At the r²SCAN+rVV10 level, the band of the Si-O stretch of OH bonded to Si (mixed with the bend of OH bonded to Si; motion of the slab's own bonds; 8 modes per cell) at the reacting site before the step O-H* + SiMe3Cl → O-SiMe2Cl* + CH4 on (101)-oriented alpha-cristobalite SiO2 with 4.9 Q3 Si-OH surface sites per nm² (1.6 nm² cell) shows a d_avg of the bonds involved in the stretching mode of 1.630 angstrom, a longitudinal interatomic force constant (Cartesian IFC) of the bond of 26.3 eV/Å² and a contrib. of named motion to band of 52 %.